Crystal; Symmetry; Case; Method; Remark; Result
yttrium interstitial in amorphous TaN; -; relaxed from the largest voids, mean over sites; r2SCAN; "not checked against measurements; a learned potential made the glass"; dissolution energy relative to bulk Y -1.05 eV
hexagonal NbN; P-6m2; substitutional molybdenum impurity at the niobium site (MoNb); RPBE on r²SCAN geometries; not checked against measurements; defect formation energy of dissolved Mo, chemical potentials fixed by bulk Mo and bulk Nb 1.23 eV
methyl-terminated OSG (SiCOH) with Me/Si = 1.0 (Si22C22O33H66 cell); -; one Ar atom, at one cell's lowest site, centred 2.66 Å from the nearest atom of the undisturbed glass, closest contact Ar to H 2.77 Å; PBE0-D3(BJ) on r²SCAN+rVV10 geometries; "not checked against measurements; the glass is a bond-switching model"; incorporation energy E_inc (free-gas reference, negative means bound) -0.17 eV
lithium interstitial in amorphous Nb2O5; -; charge +1, Fermi level at mid-gap, mean over cells' lowest sites; PBEsol on r²SCAN geometries; "not checked against measurements; a learned potential made the glass"; "dissolution energy relative to bulk Li -3.44 eV; insertion energy relative to an isolated Li atom -5.12 eV"
vanadium interstitial in amorphous SiO2; -; charge +2, Fermi level at mid-gap, mean over cells' lowest sites; r2SCAN; "not checked against measurements; a learned potential made the glass"; "dissolution energy relative to bulk V 2.02 eV; insertion energy relative to an isolated V atom -2.63 eV"
hexagonal TaB2; P6/mmm; aluminum interstitial (Al_{i}); PBEsol on r²SCAN geometries; "not checked against measurements; it pushes an atom of B off its site"; dissolution energy of Al, referenced to bulk Al 8.35 eV
bond-switching model of amorphous SiO2 at normal density; -; one H2 molecule, at one cell's lowest site, centred 2.81 Å from the nearest atom of the undisturbed glass, closest contact H to O 2.57 Å; rev-vdW-DF2 on r²SCAN+rVV10 geometries; "not checked against measurements; the glass is a bond-switching model"; incorporation energy E_inc (free-gas reference, negative means bound) -0.09 eV
tetragonal TiAl; P4/mmm; one O atom captured by the Ti monovacancy, O next to 2 Al and 3 Ti, including the vacancy's formation, O taken from H2O with release of H2, removed Ti referred to the pure element; RPBE on rescaled r²SCAN geometries; "not checked against measurements; run without spin, though r2SCAN would give the crystal moments"; "energy of solution ΔE_sol (ZPE not included) 0.69 eV; solution energy including r2SCAN zero-point energy 0.47 eV"
NiAl; Pm-3m; Mo on Ni's site, rich limits set by the pure elements or spontaneous vacancies, ignoring other compounds; r2SCAN; not checked against measurements; "dissolution energy of Mo from bulk Mo (Ni-rich) 1.94 eV; dissolution energy of Mo from bulk Mo (Al-rich) 0.88 eV"
ruthenium interstitial in amorphous Ta4N5; -; relaxed from the largest voids, mean over sites; r2SCAN; "not checked against measurements; a learned potential made the glass; the glass settled further at some sites"; dissolution energy relative to bulk Ru 0.92 eV
cubic TiC; Fm-3m; substitutional platinum impurity at the carbon site (PtC); optB86b-vdW on r²SCAN geometries; not checked against measurements; solution energy of Pt relative to bulk Pt and diamond 4.74 eV
cubic Al3Sc; Pm-3m; one H atom captured by the Al monovacancy, H next to 1 Al and 2 Sc, including the vacancy's formation, H taken from H2 gas, removed Al referred to the pure element; RPBE on rescaled r²SCAN geometries; not checked against measurements; "energy of solution ΔE_sol (ZPE not included) 1.59 eV; solution energy including r2SCAN zero-point energy 1.61 eV"
extra Ba atom in organosilicate glass (SiCOH) with CH2 as a quarter of its bridges; -; charge 0, mean over cells' lowest sites; r2SCAN; "not checked against measurements; the glass is a bond-switching model"; "dissolution energy relative to bulk Ba -0.31 eV; insertion energy relative to an isolated Ba atom -2.33 eV"
amorphous Si36O75H6 cell representing SiO2 with one OH per six silicon atoms; -; one HCl molecule, at one cell's lowest site, centred 3.1 Å from the nearest atom of the undisturbed glass, closest contact H to O 1.87 Å; rev-vdW-DF2 on r²SCAN+rVV10 geometries; "not checked against measurements; the glass is a bond-switching model"; incorporation energy E_inc (free-gas reference, negative means bound) -0.40 eV
a-C:H with a hydrogen content of 36 at.% (simulation cell C96H54); -; one H2O molecule, at one cell's lowest site, centred 2.59 Å from the nearest atom of the undisturbed glass, closest contact H to H 2.25 Å; rev-vdW-DF2 on r²SCAN+rVV10 geometries; "not checked against measurements; the glass is a bond-switching model; for the intact gas, which may also react with the glass"; incorporation energy E_inc (free-gas reference, negative means bound) -0.51 eV
OsAl; Pm-3m; F trapped at a vacancy of Al, F next to 2 Al, one Os atom moved from its own site to a site of Al, including the vacancy's formation, F taken from HF with release of H2, removed Al referred to the pure element; PBEsol on rescaled r²SCAN geometries; not checked against measurements; "energy of solution ΔE_sol (ZPE not included) 3.94 eV; solution energy including r2SCAN zero-point energy 3.86 eV"